Simulation summary

When a vacancy of O next to a vacancy of O in HfZrO4 (space group Pc) (polar orthorhombic phase, Hf and Zr in alternate (001) planes, charge 0, on the O site with 2 Hf at 2.12 to 2.24 Å and 2 Zr at 2.15 to 2.26 Å, atom: Hf with 5 O at 2.07 to 2.18 Å, 2.1 Å from the defect) is calculated with PBEsol ΔSCF on r2SCAN geometries (remark: such values missed their lab check, which had only other elements; the frozen core may make Hf's shifts 10 to 20% too large), the Hf 4f core-level shift (CLS) referenced to the ideal bulk crystal is -0.77 eV.
We ran PBEsol ΔSCF on HSE06 geometries on a Hf atom (bonded to 6 O at 1.94 to 2.20 Å; 2.1 Å from the defect's centre; 1.2 Å into the monoclinic HfO2 from the interface) at an O vacancy with added 2 H (charge +4; 1.6 Å into the monoclinic HfO2 from the interface) in a stack of (001)-oriented monoclinic HfO2 on amorphous SiO2 (remark: atoms' shifts narrowly missed their lab check; one small model of the interface; the passivant doesn't stay bonded at the defect; a final state kept from drawing electrons into an empty level; the frozen core made Hf's shifts 21% too large in test molecules) and found that its Hf 4f XPS chemical shift from the mean line inside the monoclinic HfO2 layer of the defect-free stack is 2.18 eV, its initial-state contribution to the Hf 4f core-level shift relative to the average line inside defect-free monoclinic HfO2 is 2.13 eV and its final-state term of ΔEB(Hf 4f) relative to the mean EB inside defect-free monoclinic HfO2 is 0.05 eV.
When the complex formed by nitrogen at the oxygen position and hydrogen in an interstitial position (N_O–H_i) in monoclinic hafnium(IV) oxide (charge +2, on the O site with 3 Hf at 2.04 to 2.14 Å, atom: Hf with 6 O at 2.08 to 2.21 Å and 1 N at 2.27 Å, 2.3 Å from the defect) is calculated with PBEsol ΔSCF on r2SCAN geometries (remark: such values missed their lab check, which had only other elements; the frozen core may make Hf's shifts 10 to 20% too large), the Hf 4f core-level shift (CLS) referenced to the ideal bulk crystal is 0.37 eV.
When a Hf atom (bonded to 6 O at 2.02 to 2.54 Å; 2.1 Å from the defect's centre; 4.7 Å into the amorphous HfO2 from the interface) at an O vacancy (charge +1; spin moment 1 μB; 3.1 Å into the amorphous HfO2 from the interface) in a stack of HfO2 on Al2O3 (both amorphous) is calculated with PBEsol ΔSCF on HSE06 geometries (remark: atoms' shifts narrowly missed their lab check; one small model of the interface; the mean of any spin-split line; includes a move of the unpaired electrons, which photoemission may not show; the frozen core made Hf's shifts 21% too large in test molecules), the Hf 4f XPS peak shift toward higher binding energy from the average position inside the amorphous HfO2 before the defect is introduced is 0.24 eV.
When a Hf atom (bonded to 7 O at 2.04 to 2.35 Å; 2.8 Å from the defect's centre; 3.5 Å into the amorphous HfO2 from the electrode's outer plane) at H on O's site (2.6 Å into the amorphous HfO2 from the electrode's outer plane) in a stack of amorphous HfO2 between TiN(001) electrodes with 5.2 more O per nm² is calculated with r2SCAN ΔSCF (remark: atoms' shifts narrowly missed their lab check; one small model of the interface; the stack has a lower, rebuilt form; atoms move off their sites; a final state screened by an electron from the metal, up to 1 eV under the poorly screened one; the shift's zero is unsure by a few tenths of an eV; the frozen core made Hf's shifts 21% too large in test molecules), the shift in the hafnium 4f core-electron binding energy from its mean between 3 and 5.5 Å from the metal in defect-free amorphous HfO2 is 0.51 eV.
When a Hf atom (bonded to 7 O at 2.03 to 2.30 Å; 2.3 Å into the amorphous HfO2 from the interface) in a stack of a-HfO2-coated MoS2 monolayer is calculated with r2SCAN ΔSCF on HSE06+D3(BJ) geometries (remark: atoms' shifts narrowly missed their lab check; one small model of the interface; the frozen core made Hf's shifts 21% too large in test molecules), the hafnium 4f binding energy minus its average over the interior of the amorphous HfO2 layer is 0.07 eV.